Relaxed structures from a DFT study of Si on Hf's site near the interface of amorphous HfO2 on amorphous SiO2

They can include metastable forms and reference structures, such as a clean host or a free molecule. Learned potentials proposed many of the starting structures, and made any amorphous part.

A periodic cell (Hf79O300Si71, charge -1, net moment 1 μB), relaxed in HSE06:
450
Lattice="11 11 0 -11 11 0 0 0 24.3671" pbc="T T T"
Hf -2.993 7.339 0.139
O -3.858 14.675 0.086
O 6.983 14.71 0.073
Hf -7.605 10.795 0.228
Si 3.575 11.598 0.225
Si -2.857 13.391 0.17
Si 7.965 13.421 0.206
Hf -3.227 18.483 0.219
O 0.729 8.868 0.377
O 1.48 14.111 0.376
O 1.231 3.309 0.556
Hf 4.128 7.483 0.863
Hf -6.632 7.586 0.857
O 2.082 11.365 0.894
O 6.986 12.311 0.941
O 1.058 19.792 0.893
O -3.748 12.25 0.973
O -1.524 13.813 1.037
O -1.721 2.854 1.092
Hf -0.403 4.643 1.133
O -4.745 8.074 1.196
O 5.974 8.104 1.155
Hf 0.049 15.42 1.22
Hf 0.17 10.545 1.252
O -2.07 19.906 1.278
O -2.294 5.794 1.448
O -2.004 8.616 1.39
O -9.237 11.343 1.394
Hf -3.584 10.082 1.474
Hf 7.309 10.246 1.527
O 4.174 12.184 1.621
Hf -0.126 21.619 1.572
O -7.364 9.357 1.794
O -6.878 11.953 1.834
O -2.623 17.404 1.9
O -1.716 11.067 1.972
O 8.993 11.291 1.998
Hf -8.576 13.228 2.026
O 3.138 8.93 2.115
O 0.449 17.216 2.198
O 0.626 5.904 2.283
Hf 2.335 13.264 2.264
O 3.417 17.776 2.417
O 3.385 6.481 2.48
O -6.756 14.368 2.548
Hf -5.226 12.948 2.719
O 4.171 14.423 2.711
O 1.478 15.06 2.719
O 0.357 12.502 2.797
Hf 5.676 13.004 2.838
O 0.325 9.173 2.887
O -5.078 10.822 2.898
O 5.758 10.814 2.939
O 0.099 1.336 2.959
Hf -1.686 12.86 3.032
O -3.498 14.017 2.962
O 7.358 14.092 2.987
Hf 1.487 18.814 3
O -0.038 20.223 3.037
O -1.131 15.207 3.126
Hf -1.801 1.968 3.152
O -1.189 4.148 3.236
Hf -3.077 5.056 3.203
Hf 1.758 7.649 3.218
O 7.468 9.09 3.239
Hf -1.814 19.108 3.189
O -3.371 9.172 3.297
Hf -3.074 16.002 3.331
O 1.513 3.477 3.356
Hf -1.525 8.382 3.361
Hf -7.25 10.505 3.44
Hf 3.747 10.25 3.487
O -4.999 5.599 3.616
Hf 4.045 5.055 3.739
Hf 4 16.234 3.688
O 2.65 11.833 3.839
O -4.994 16.44 3.757
O -8.379 12.113 3.881
Hf 0.388 16.163 4.223
Hf 0.405 5.027 4.302
O -2.598 6.73 4.311
O -8.295 8.872 4.322
O -2.781 11.604 4.285
O 8.096 11.627 4.345
O -0.051 7.159 4.388
O -0.107 18.213 4.373
O -2.668 17.666 4.51
O 2.207 5.964 4.646
O 2.749 8.709 4.634
O -5.571 12.704 4.636
O 2.201 17.062 4.584
O 5.39 12.737 4.742
Hf -4.307 10.117 4.797
Hf 1.123 1.976 4.927
Hf 6.725 9.99 4.885
Hf 1.173 12.873 4.951
O -0.946 13.248 5.077
O -1.023 2.318 5.157
O 4.733 10.08 5.208
O -6.312 10.199 5.157
O -1.67 9.141 5.295
O 9.082 9.112 5.256
O 3.915 14.957 5.347
O -3.346 4.476 5.44
O -4.857 8.213 5.4
O -7.166 14.828 5.351
O 6.161 8.089 5.529
O 1.296 14.836 5.498
O -3.272 15.392 5.488
O 4.489 17.346 5.534
O 4.48 6.228 5.637
O 0.326 11.078 5.628
O -10.733 11.166 5.626
Hf -4.437 6.278 5.669
O 1.244 3.851 5.791
Hf -4.439 17.148 5.828
O -0.812 5.313 5.992
Hf -1.768 11.327 6.018
Hf 9.181 11.331 6.028
O -0.768 16.338 5.965
Hf -6.913 8.408 6.059
Hf -1.244 18.378 6.124
Hf -1.168 7.315 6.16
Hf 4.148 8.314 6.189
Hf -6.558 13.155 6.319
Hf 4.458 13.266 6.39
Hf -1.909 3.628 6.55
Hf 2.719 16.176 6.52
Hf 2.732 5.13 6.595
O -3.675 10.675 6.637
O -8.595 12.609 6.596
O 2.441 12.653 6.593
Hf -1.754 14.602 6.552
O 7.296 10.641 6.713
O -2.937 6.82 7.049
O 0.457 8.013 7.139
O -2.564 12.838 7.11
O 8.365 12.837 7.114
O -2.915 17.783 7.135
O 0.42 19.084 7.091
Hf 0.835 10.04 7.211
Hf 0.833 21.109 7.169
O -8.223 9.705 7.293
O 2.778 9.676 7.403
O 3.123 18.023 7.383
O 3.195 6.972 7.525
O -6.094 11.527 7.504
O 4.877 11.576 7.551
O -5.093 13.852 7.568
O 5.933 13.901 7.643
O -1.177 10.322 7.735
O 9.82 10.334 7.721
O -5.935 8.72 7.827
O 3.417 3.658 7.949
O 5.092 8.736 7.946
O 0.077 14.091 7.917
O 3.408 14.695 7.929
O 0.013 3.041 8.016
O 1.246 5.504 8.035
O 1.239 16.512 7.972
O -5.169 5.775 8.063
O -5.131 16.737 8.068
Hf -4.201 11.972 8.177
Hf 6.775 11.968 8.212
O -2.18 4.265 8.45
O -2.133 15.251 8.445
Hf 1.829 2.231 8.478
Hf 1.85 13.225 8.497
O -10.098 11.439 8.671
O 0.888 11.459 8.654
Hf 1.642 18.427 8.72
Hf 1.677 7.408 8.803
Hf -3.204 6.028 8.923
Hf -6.966 10.32 8.904
Hf 4.039 10.324 8.963
Hf -3.173 17.008 8.986
Hf -0.177 4.62 9.239
Hf -5.873 14.968 9.223
Hf -0.149 15.632 9.229
O -1.218 6.475 9.306
Hf -6.096 7.36 9.286
Hf 5.112 15.014 9.252
O -1.191 17.465 9.32
Hf 4.9 7.343 9.366
O -4.897 10.417 9.544
O -7.663 12.246 9.475
O 3.327 12.261 9.524
O -7.821 8.467 9.603
O 0.424 8.936 9.592
O 6.109 10.445 9.592
O -2.564 12.089 9.607
O 8.43 12.112 9.626
O 0.416 19.93 9.586
O 3.192 8.46 9.704
Hf -0.89 10.776 9.708
Hf 10.107 10.78 9.699
O -4.073 7.587 9.787
O 6.931 7.56 9.838
O 3.834 16.767 9.918
O 3.838 5.742 9.952
O -5.021 13.172 10.024
O 5.953 13.201 10.084
O -4.109 4.613 10.168
O -4.097 15.571 10.171
O 1.389 3.529 10.277
O 1.398 14.527 10.26
O 1.101 17.264 10.449
O 1.093 6.269 10.507
O -1.939 9.254 10.639
O 9.07 9.256 10.642
Hf -3.005 13.863 10.562
Hf 7.964 13.881 10.578
O -1.168 3.672 10.877
Hf -0.587 7.667 10.912
O -1.144 14.666 10.865
Hf -0.573 18.667 10.902
Hf -3.951 9.338 10.961
Hf 7.063 9.339 10.98
O -7.002 14.599 10.992
O 3.98 14.63 11.024
O -0.166 0.889 11.109
O -0.174 11.909 11.11
O -7.107 10.556 11.232
O -5.883 8.317 11.263
O 5.132 8.33 11.307
O 3.902 10.574 11.282
Hf 2.606 5.032 11.445
Hf -6.806 12.634 11.363
Hf 4.21 12.659 11.401
Hf 2.603 16.079 11.423
Hf 0.27 2.596 11.873
O -2.01 6.642 11.935
Hf 0.296 13.603 11.887
O -2.012 17.626 11.914
O -3.674 10.867 12.142
Si -6.821 9.286 12.182
Si 4.189 9.296 12.225
O 7.335 10.862 12.167
O -8.626 12.876 12.324
O 2.373 12.862 12.362
O -3.139 13.402 12.422
O 7.855 13.402 12.44
O 0.357 7.913 12.598
O 0.392 18.845 12.579
O -5.57 12.546 12.879
O 5.439 12.543 12.923
O 1.013 4.326 12.965
O 3.487 5.856 13.02
O -3.742 8.2 12.983
O 7.275 8.2 12.974
O -8.075 8.693 13.005
Si -4.01 12.165 13.024
O 0.989 15.361 12.971
O 3.475 16.918 12.984
O 2.947 8.686 13.057
Si 7.001 12.158 13.053
Si -2.599 7.065 13.348
Si -2.594 18.05 13.33
O -5.794 9.726 13.391
O 5.22 9.729 13.434
O 0.319 1.894 13.756
Si -9.151 12.432 13.825
O 0.32 12.914 13.774
Si 1.832 12.394 13.853
O 1.904 10.818 14.007
O -9.009 10.864 13.983
Si 0.061 7.601 14.14
Si 6.177 8.647 14.141
Si -4.842 8.667 14.14
Si 0.069 18.608 14.128
O -1.381 4.144 14.239
O -3.29 5.875 14.182
O -3.286 16.872 14.183
O -1.541 7.81 14.33
O -1.531 18.807 14.295
Si 0.216 4.542 14.407
Si 4.338 6.018 14.374
O -5.656 7.314 14.419
O 5.371 7.285 14.376
Si 2.306 9.335 14.412
Si -8.696 9.357 14.361
O -1.359 15.193 14.388
Si 0.244 15.581 14.441
Si 4.296 17.058 14.359
O 0.404 6.121 14.64
O -3.575 11.903 14.556
O 7.463 11.88 14.578
O -5.922 15.591 14.626
O 5.039 15.631 14.59
O 0.435 17.157 14.693
O 2.799 13.074 14.929
O -8.222 13.184 14.887
O 0.962 19.677 14.927
O 0.996 8.599 14.983
Si -2.607 4.749 15.132
Si -2.612 15.82 15.224
O 7.061 9.342 15.299
O -3.96 9.384 15.29
O -7.626 9.31 15.565
O 3.382 9.346 15.617
O -3.81 3.83 15.738
Si -3.329 10.85 15.729
O 3.415 17.301 15.714
O 0.66 3.852 15.798
O 3.532 6.307 15.766
Si 7.613 10.826 15.767
O -3.777 14.83 15.799
O 0.761 14.889 15.804
Si -5.401 14.889 15.997
Si 5.576 14.945 15.96
O -1.775 10.922 16.205
O -6.094 13.446 16.296
O 4.95 13.484 16.269
O -1.853 5.39 16.402
O 9.118 10.894 16.379
Si -7.654 13.012 16.387
Si 3.423 12.985 16.411
O -1.971 16.613 16.48
O 0.341 12.438 16.813
O 0.221 1.44 16.914
O -7.992 11.525 16.888
Si -7.683 9.962 17.04
O 6.659 11.246 16.991
O -4.141 11.286 17.043
O 3.197 11.52 17.019
Si 0.829 2.953 17.124
Si 3.348 9.932 17.122
Si 0.927 13.948 17.097
Si 4.297 6.223 17.202
O -5.932 15.791 17.248
O 5.015 15.863 17.194
Si 4.11 17.222 17.183
O 2.433 2.924 17.372
O 5.509 7.279 17.397
Si -0.952 11.645 17.41
O 2.522 13.924 17.373
O -5.825 7.406 17.455
Si 9.927 11.682 17.549
O -6.262 9.918 17.708
Si -2.155 5.735 17.94
O 4.723 9.707 17.881
O -3.518 6.533 18.009
O -8.668 9.096 17.982
O 2.298 9.101 18.021
Si -2.038 16.753 18.084
Si -4.845 10.404 18.175
Si 6.129 10.363 18.214
O -1.786 12.782 18.235
O 3.219 6.564 18.346
O 9.065 12.86 18.282
O 2.988 17.488 18.324
O 0.196 14.471 18.444
O 0.087 3.52 18.456
O -0.962 6.637 18.493
Si -4.623 7.534 18.527
O -4.035 9.039 18.5
O 7.058 9.082 18.546
O -0.57 10.53 18.517
O -3.281 17.597 18.56
Si 6.483 7.567 18.659
O 10.292 10.651 18.746
O -2.263 15.295 18.719
O -0.727 17.495 18.653
O -2.36 4.391 18.803
Si -1.265 14.09 19.047
Si -1.374 3.16 19.085
Si 2.558 7.872 19.062
Si 2.571 18.897 19.058
O -5.038 11.32 19.47
O 5.994 11.316 19.482
O 1.175 7.409 19.653
Si -0.38 7.204 19.877
O 1.23 18.66 19.875
O -5.066 7.119 20.029
Si -1.091 10.216 20.027
Si -0.307 18.239 20.024
O 5.794 7.263 20.083
O -7.308 8.399 20.129
Si 9.822 10.208 20.238
O -2.601 10.735 20.223
O 3.478 8.368 20.302
O -1.059 8.624 20.252
O -1.156 19.597 20.3
O 8.341 10.745 20.605
Si -3.93 11.542 20.604
O -1.353 2.918 20.698
Si 6.947 11.551 20.743
O -3.699 13.117 20.748
O -1.26 13.918 20.665
O 7.193 13.131 20.834
Si -6.234 7.599 21.046
O -0.624 6.116 21.052
Si 4.621 7.593 21.146
O -0.207 11.034 21.085
O 10.846 10.856 21.319
O -0.499 17.221 21.27
Si -2.575 13.881 21.615
Si -2.659 2.896 21.665
O 3.996 6.233 21.748
O 3.964 17.344 21.661
O -3.197 4.368 22.041
O -4.531 10.992 21.974
O 6.107 11.098 22.032
O -3.15 15.333 22.01
O -5.539 8.551 22.175
O 5.285 8.574 22.265
O 1.186 12.811 22.381
Si 0.543 11.3 22.486
O 0.996 1.846 22.636
Si -0.419 6.547 22.612
O 0.896 7.488 22.554
O 1.671 10.112 22.595
O -5.74 15.14 22.65
O 2.613 15.155 22.591
O 5.192 15.248 22.601
O 2.621 4.064 22.701
Si -10.59 11.324 22.748
Si 3.877 16.18 22.795
Si 3.929 5.058 22.877
Si -0.418 17.588 22.856
O 0.875 18.62 22.88
Si -4.8 9.774 22.956
Si 5.755 9.909 23.033
O -2.379 13.066 23.015
O -1.709 7.362 23.066
O -9.289 10.292 23.105
O 8.529 13.085 23.073
Si -4.353 4.654 23.152
Si -4.275 15.594 23.159
Si 2.147 13.757 23.266
O -1.729 18.358 23.314
Si 1.586 8.68 23.401
Si 1.975 2.818 23.506
O -4.348 6.172 23.611
O 3.464 12.832 23.561
O -4.262 17.114 23.61
O -0.274 5.316 23.672
Si 1.613 19.712 23.747
O 3.07 8.229 23.767
O -7.772 8.613 23.833
O -3.467 9.357 23.776
O -0.356 11.219 23.814
O -0.167 16.326 23.844
O 7.098 9.593 23.903
O 10.471 11.057 23.998
O 4.593 10.468 24.057
O -7.883 12.856 24.144
O -5.707 10.385 24.15
O 3.87 16.905 24.229
O 3.974 5.687 24.345

A periodic cell (Hf79O300Si71, charge -2), relaxed in HSE06:
450
Lattice="11 11 0 -11 11 0 0 0 24.3671" pbc="T T T"
O 3.212 13.389 0.003
O -3.971 14.646 0.005
Si 3.453 11.587 0.089
Si -2.999 13.348 0.139
O 6.934 14.569 0.095
Hf -2.964 18.317 0.106
Hf -3.053 7.303 0.16
Si 7.989 13.328 0.217
O 5.36 9.864 0.254
Hf -7.767 10.75 0.276
O 0.778 8.929 0.467
O 0.828 19.619 0.461
O 1.142 3.276 0.557
O 1.08 14.359 0.554
Hf -6.709 7.601 0.908
Hf 4.328 7.7 0.853
O -3.919 12.216 0.926
O 1.88 11.515 1.017
O 7.089 12.177 0.984
O -1.702 13.798 1.037
O -1.705 2.805 1.09
Hf -0.421 4.663 1.121
Hf -0.46 15.674 1.136
O -4.823 8.038 1.238
Hf -0.226 21.216 1.197
O 6.366 7.847 1.29
Hf 0.083 10.606 1.302
O -9.5 11.275 1.33
O -2.333 5.735 1.433
O -2.08 8.57 1.43
O -2.297 16.78 1.439
O -1.954 19.704 1.399
Hf 7.195 9.967 1.463
Hf -3.645 10.053 1.511
O 4.085 11.964 1.742
O -7.635 9.263 1.878
O -1.855 11.084 1.95
O -7.059 11.848 1.892
O 9.212 11.162 2.042
Hf 2.338 13.278 2.037
O 3.218 9.039 2.122
Hf -8.741 13.182 2.078
O 0.587 5.982 2.231
O 0.626 16.907 2.3
O 3.452 6.617 2.423
O -6.698 14.292 2.413
O 3.447 17.696 2.497
O 4.241 14.41 2.595
Hf -5.29 12.89 2.672
Hf 5.716 12.95 2.715
O 0.242 12.42 2.827
O 0.279 9.228 2.917
O -5.184 10.75 2.889
O 5.794 10.786 2.937
O -3.593 13.98 2.938
O 0.224 20.088 2.936
Hf -1.714 12.872 3.036
O 7.441 14.011 2.99
Hf -1.698 1.896 3.096
O 0.333 1.858 3.085
O 1.972 3.88 3.201
O -1.125 4.165 3.235
Hf -3.038 4.978 3.21
Hf 1.806 7.758 3.166
O -1.181 15.129 3.196
Hf -3.147 15.949 3.161
Hf 1.635 18.622 3.231
O 7.561 9.189 3.328
Hf -1.536 8.396 3.385
O -3.383 9.213 3.364
Hf 3.715 10.46 3.402
O 1.549 14.532 3.407
Hf -1.656 19.317 3.432
Hf 3.865 4.958 3.534
Hf -7.328 10.469 3.507
O -4.965 5.541 3.612
O -5.051 16.448 3.616
Hf 4.061 16.129 3.719
O 2.614 12.084 3.83
O -8.425 12.087 3.958
Hf 0.469 5.105 4.227
O -2.617 6.73 4.29
O -2.804 11.631 4.318
Hf 0.375 16.007 4.314
O -2.669 17.676 4.25
O -0.046 7.182 4.381
O 8.19 11.614 4.363
O -0.081 18.118 4.435
O -8.264 8.772 4.479
O 2.239 6.074 4.63
O 2.671 8.828 4.621
O -5.579 12.648 4.635
O 2.202 16.988 4.615
O 5.443 12.704 4.659
Hf -4.356 10.184 4.825
Hf 6.641 10.165 4.843
Hf 1.164 12.998 4.937
Hf 1.101 1.953 5.056
O -0.971 13.336 5.116
O -1.023 2.281 5.216
O -6.356 10.198 5.209
O 4.644 10.207 5.166
O -1.616 9.148 5.331
O -7.047 14.925 5.337
O 3.899 14.9 5.345
O -1.69 20.086 5.34
O -3.314 4.473 5.427
O -4.848 8.25 5.428
O 6.149 8.235 5.426
O -3.351 15.432 5.386
Hf -4.475 17.268 5.548
Hf -4.376 6.317 5.597
O 4.508 6.35 5.638
O 0.321 11.203 5.623
O 4.545 17.313 5.555
O 1.306 3.876 5.677
O -10.704 11.169 5.739
O 1.271 14.879 5.813
O -0.765 5.32 5.957
Hf -1.768 11.351 6.029
O -0.819 16.298 6.014
Hf -6.871 8.384 6.122
Hf 4.125 8.405 6.139
Hf 9.182 11.38 6.099
Hf -1.123 7.318 6.169
Hf -1.176 18.296 6.236
Hf -6.514 13.222 6.32
Hf 4.479 13.205 6.331
Hf -1.868 3.657 6.535
Hf 2.798 5.203 6.546
Hf -1.934 14.629 6.513
O -8.523 12.661 6.646
O 2.451 12.652 6.58
Hf 2.744 16.151 6.582
O -3.672 10.674 6.665
O 7.292 10.698 6.696
O -2.919 6.808 7.037
O -2.983 17.753 7.019
O 0.477 8.058 7.149
Hf 0.862 10.091 7.145
O -2.595 12.838 7.121
O 8.379 12.882 7.181
O 0.451 19.034 7.157
Hf 0.807 21.069 7.293
O -8.234 9.718 7.366
O 2.792 9.721 7.38
O 3.143 18.024 7.411
O 3.197 7.029 7.508
O -6.085 11.566 7.529
O 4.893 11.583 7.55
O -5.061 13.884 7.602
O 5.919 13.906 7.605
O -1.138 10.361 7.733
O 9.791 10.348 7.794
O 3.439 3.72 7.945
O -5.916 8.737 7.891
O 5.091 8.777 7.915
O 0.073 3.077 7.977
O 1.264 5.538 8
O 0.04 14.032 8.035
O 3.43 14.69 7.95
O 1.265 16.507 8.028
O -5.176 5.784 8.148
Hf -4.196 11.979 8.209
Hf 6.773 12.01 8.242
O -5.2 16.756 8.175
O -2.133 4.307 8.429
O -2.172 15.265 8.43
Hf 1.873 2.263 8.508
Hf 1.851 13.241 8.477
O 0.95 11.434 8.647
O -10.107 11.485 8.723
Hf 1.681 7.433 8.8
Hf 1.699 18.411 8.79
Hf -3.193 6.037 8.923
Hf -6.952 10.348 8.931
Hf -3.225 17.022 8.924
Hf 4.029 10.341 8.96
Hf -0.145 4.656 9.216
Hf -5.878 15.012 9.247
Hf 5.129 15.023 9.236
Hf -0.174 15.626 9.219
O -1.213 17.504 9.23
O -1.207 6.505 9.304
Hf -6.069 7.377 9.348
Hf 4.901 7.371 9.326
O -7.641 12.278 9.513
O 3.338 12.282 9.52
O 0.428 8.944 9.629
O -4.874 10.436 9.57
O 6.109 10.472 9.606
O -2.55 12.103 9.628
O 0.438 19.946 9.579
O -7.791 8.492 9.661
O 3.188 8.502 9.687
Hf -0.842 10.783 9.703
O 8.438 12.131 9.672
O -4.038 7.6 9.819
O 6.944 7.607 9.797
Hf 10.096 10.83 9.759
O 3.784 16.811 9.928
O 3.801 5.802 9.98
O -5.019 13.193 10.065
O 5.977 13.219 10.06
O -4.074 4.613 10.179
O -4.078 15.593 10.186
O 1.405 3.558 10.28
O 1.406 14.557 10.294
O 1.079 6.274 10.495
O 1.069 17.274 10.479
Hf -3.006 13.877 10.579
Hf 7.977 13.898 10.626
O -1.916 9.285 10.661
O 9.074 9.283 10.66
O -1.155 3.694 10.87
Hf -0.581 7.676 10.921
O -1.15 14.697 10.88
Hf -0.6 18.668 10.864
Hf -3.921 9.363 10.98
Hf 7.058 9.357 10.982
O -6.995 14.64 11.024
O 4.006 14.659 11.016
O -0.132 11.937 11.094
O -0.175 0.916 11.184
O -5.852 8.34 11.303
O 5.136 8.348 11.294
O -7.067 10.593 11.257
O 3.893 10.59 11.284
Hf -6.774 12.674 11.395
Hf 4.186 12.68 11.387
Hf 2.598 16.083 11.429
Hf 2.612 5.077 11.459
Hf 0.289 2.645 11.88
Hf 0.294 13.633 11.891
O -2.053 17.637 11.851
O -2.008 6.658 11.959
Si -6.809 9.312 12.2
Si 4.188 9.308 12.214
O -3.675 10.874 12.189
O 7.336 10.87 12.201
O -8.617 12.903 12.342
O 2.379 12.899 12.37
O -3.114 13.407 12.446
O 7.839 13.414 12.483
O 0.382 7.901 12.604
O 0.342 18.819 12.565
O -5.548 12.577 12.925
O 5.414 12.557 12.9
O 1.021 4.37 12.979
O 3.485 5.892 13.044
O -3.736 8.221 13.009
O 7.261 8.204 12.976
O -8.102 8.725 12.967
O 2.95 8.693 13.05
O 0.991 15.367 13.006
O 3.494 16.923 12.992
Si -3.99 12.183 13.065
Si 6.968 12.168 13.072
Si -2.63 18.02 13.282
Si -2.586 7.094 13.372
O -5.807 9.739 13.435
O 5.214 9.734 13.431
O 0.323 1.969 13.776
Si -9.166 12.451 13.831
O 0.326 12.926 13.782
Si 1.839 12.411 13.854
O 1.918 10.833 13.982
O -9.096 10.875 13.959
Si 0.076 7.62 14.149
Si 6.172 8.66 14.149
O -3.323 16.803 14.076
Si 0.033 18.581 14.116
O -3.263 5.914 14.234
Si -4.834 8.688 14.167
O -1.36 4.174 14.274
O -1.521 7.849 14.338
Si -8.754 9.37 14.319
O -1.572 18.739 14.279
Si 0.238 4.568 14.431
Si 4.338 6.032 14.396
O -5.646 7.331 14.448
O 5.383 7.291 14.403
Si 2.315 9.354 14.401
O -1.359 15.183 14.416
Si 4.318 17.064 14.362
Si 0.244 15.573 14.474
O -3.544 11.918 14.598
O 7.331 11.917 14.627
O -5.952 15.589 14.64
O 5.085 15.647 14.591
O 0.416 6.148 14.673
O 0.428 17.153 14.72
O 2.814 13.068 14.939
O -8.219 13.153 14.911
O 0.915 19.676 14.893
O 1.006 8.629 14.984
Si -2.57 4.79 15.177
Si -2.657 15.809 15.177
O -3.935 9.403 15.309
O 7.034 9.373 15.315
O -7.672 9.326 15.505
O 3.388 9.366 15.608
Si -3.258 10.85 15.75
O 3.425 17.28 15.715
O -3.769 3.862 15.777
O 0.697 3.894 15.826
O 3.544 6.323 15.794
Si 7.571 10.856 15.795
O -3.802 14.806 15.77
O 0.756 14.885 15.844
Si -5.42 14.869 15.997
Si 5.613 14.951 15.959
O -1.686 10.902 16.18
O 4.995 13.482 16.243
O 9.116 10.969 16.282
O -6.089 13.415 16.3
O -1.798 5.424 16.444
Si -7.651 12.992 16.41
Si 3.469 12.984 16.408
O -2.106 16.684 16.418
O 0.412 12.412 16.834
O 0.225 1.474 16.884
O -7.991 11.513 16.929
Si -7.631 9.955 16.983
O 3.277 11.525 17.039
Si 0.845 2.973 17.139
Si 3.384 9.931 17.12
O 6.721 11.227 17.115
O -3.98 11.269 17.124
Si 0.975 13.93 17.123
Si 4.319 6.212 17.223
O 5.027 15.844 17.198
Si 4.104 17.186 17.187
O -5.957 15.753 17.258
O 2.448 2.919 17.392
O 5.579 7.211 17.403
Si -0.9 11.63 17.412
O 2.576 13.93 17.369
O -5.865 7.391 17.502
O -6.139 9.929 17.478
Si 9.908 11.726 17.48
O 4.77 9.644 17.835
Si -2.144 5.779 17.974
O -3.567 6.474 17.975
O -8.553 9.074 17.96
O 2.325 9.125 18.032
Si -2.043 16.757 18.021
Si -4.79 10.357 18.156
O -1.747 12.779 18.2
O 9.062 12.903 18.235
Si 6.148 10.293 18.285
O 2.974 17.426 18.322
O 3.26 6.595 18.368
O 0.106 3.512 18.487
Si -4.638 7.483 18.547
O -4.029 8.976 18.521
O 0.267 14.42 18.495
O -0.708 17.539 18.468
O -1.039 6.769 18.558
O 7.085 9.011 18.586
O -0.556 10.546 18.562
O 10.232 10.641 18.63
O -2.181 15.282 18.627
Si 6.503 7.501 18.701
O -3.256 17.531 18.673
O -2.312 4.437 18.842
Si -1.227 14.072 19.034
Si 2.608 18.863 19.026
Si -1.372 3.166 19.091
Si 2.588 7.9 19.082
O -5.075 11.199 19.485
O 1.198 7.405 19.639
O 5.938 11.137 19.624
O 1.219 18.687 19.761
Si -0.358 7.278 19.925
Si -0.311 18.249 19.863
O -5.056 7.057 20.053
O 5.757 7.202 20.091
O -7.292 8.338 20.128
Si 9.828 10.206 20.139
Si -1.057 10.297 20.094
O -1.147 19.598 20.19
O 3.504 8.412 20.319
O -2.609 10.706 20.268
O -0.939 8.717 20.374
O 8.366 10.715 20.595
Si -3.974 11.47 20.623
O -1.305 13.887 20.646
O -1.423 2.876 20.693
O -3.753 13.051 20.707
Si 6.935 11.424 20.851
O 7.124 13.017 20.892
O -0.615 6.182 21.085
Si -6.229 7.544 21.063
O -0.217 11.222 21.111
O -0.53 17.183 21.065
O -0.075 21.899 21.115
Si 4.611 7.583 21.17
Si -2.633 13.816 21.577
Si -2.722 2.826 21.671
O 3.883 6.261 21.738
O 3.966 17.301 21.689
O -3.203 15.273 21.927
O -3.312 4.277 22.048
O -4.591 10.961 22.005
O -5.554 8.506 22.188
O 6.233 10.939 22.214
O 5.361 8.463 22.31
O 1.077 18.475 22.529
O 1.016 1.857 22.577
O 1.546 10.082 22.566
Si -10.561 11.324 22.577
Si 0.518 11.344 22.558
O 1.255 12.836 22.623
O -5.796 15.21 22.603
Si -0.331 17.598 22.626
Si -0.425 6.576 22.658
O 0.915 7.472 22.68
O 5.083 15.188 22.702
O 2.456 15.276 22.705
O 2.613 4.117 22.85
Si 3.907 5.146 22.928
O -9.272 10.268 22.921
Si 3.812 16.186 22.863
Si -4.894 9.754 22.999
O -2.469 13.02 22.994
O -1.73 7.371 23.122
O 8.542 13.036 23.075
Si -4.306 15.592 23.078
O -1.519 18.516 23.135
Si -4.427 4.551 23.205
Si 6.052 9.651 23.164
O -4.138 17.123 23.447
Si 1.94 2.813 23.537
Si 1.6 8.716 23.473
Si 1.933 13.986 23.537
Si 1.631 19.639 23.457
O -0.318 5.293 23.653
O -4.364 6.07 23.664
O 10.415 10.986 23.741
O -0.252 16.36 23.667
O 3.112 8.332 23.803
O -7.795 8.612 23.815
O -3.564 9.335 23.827
O 7.533 9.278 23.762
O -0.444 11.219 23.831
O -5.855 10.333 24.166
O -7.969 12.807 24.196
O 4.115 5.877 24.336
O 3.838 16.942 24.277
